When Cl2F4K2S in I4/m, #87 is calculated with mBEEF (remark: doubtful), the effective mass of electrons is 1.31 mₑ.
We ran DFT (r2SCAN) on CdKNaO2 in C2/m, #12 and found that its effective mass of electrons is 0.32 mₑ.
When Ba2CaTe3 in P-3m1, #164 is calculated with DFT (r2SCAN), the effective mass of electrons is 0.38 mₑ.
When B4InP4Sb in I-4, #82 is calculated with DFT (LDA), the effective mass of electrons is 0.35 mₑ.